Within HSE06, Y4Cu2LiAgC2 (I4/mmm) is found to have a density of states within about 0.4 eV of the Fermi level of 0.551 states/eV per atom, a shear modulus (Hill average) of 39.14 GPa, a Young's modulus (Hill average) of 101.7 GPa, a highest zone-centre vibration of the computed cell of 638.2 cm⁻¹, an energy of mixing from Y2CuAgC and Y2CuLiC in the P4/mmm structure of -5.383 meV/atom and a Poisson's ratio (Hill average) of 0.298.